Crystal  Symmetry  Functional  Density of states within about 0.2 eV of the Fermi level [states/eV per atom]  Mean Fermi velocity [10⁵ m/s]
Sc₂HfIn  P4/mmm  r2SCAN+SOC  0.904  3.333